DFT results

Calculations on the initial uptake of MoCl5 after the inhibitor aniline (100 Pa; a full layer wherever it stays) on bare Mo(110) versus amorphous SiO2 with 4.1 F per nm² (precursor pressure of 10 Pa) with transition-state theory on optB88-vdW//r²SCAN+rVV10 (no better than guessing on published processes) (remark: r2SCAN+rVV10 missed its lab check on sticking probabilities; first steps on ideal surfaces, not a film's selectivity; one patch of a glass that a learned potential made; the limits are for a further step that takes 1 s or no time; the slab has a lower form; this approach missed its lab check on selectivity) yield a lower limit of log10 of the uptake rate on Mo(110) over that on fluorinated SiO2 (250 °C) of 9.8, a lower limit of log10 of the uptake rate on Mo(110) over that on fluorinated SiO2 (400 °C) of 7.4, a lower limit of log10 of the uptake rate on Mo(110) over that on fluorinated SiO2 (550 °C) of 6.1, a upper limit of log10 of the uptake rate on Mo(110) over that on fluorinated SiO2 (250 °C) of 13.0, a upper limit of log10 of the uptake rate on Mo(110) over that on fluorinated SiO2 (400 °C) of 14.1 and a upper limit of log10 of the uptake rate on Mo(110) over that on fluorinated SiO2 (550 °C) of 12.9.